Simulation summary

r2SCAN+U gives V2O3 [Pbca] a calculated band-gap energy of 0.87 eV. In the lab, V2O3 (phase not stated) shows a band gap of 0.66 eV (70 K).